Calculated properties

Crystal & Symmetry & Case & Method & Typical distance from S to the nearest S [Å] & Typical distance from S to the nearest Al [Å] & Typical distance from S to the nearest Ni [Å] & Typical distance from Al to the nearest Al [Å] & Typical distance from Al to the nearest Ni [Å] & Typical distance from Ni to the nearest Ni [Å] \\
\hline
Ni-Al compound NiAl & Pm$\bar{3}$m & randomly distributed S_Al substitutional defects, 2.8 per 100 lattice sites, or 6% of the Al sites & PBEsol & 4.38 & 2.77 & 2.30 & 2.84 & 2.47 & 2.84 \\